{"formula": "4-layer stack of InSe in AbbA BccB CaaC AbbA stacking", "case": "sites lettered from the bottom, anions in capitals", "xc": "r2SCAN+rVV10", "lattice constant (fixed at the lone layer's) [Å]": 4.005}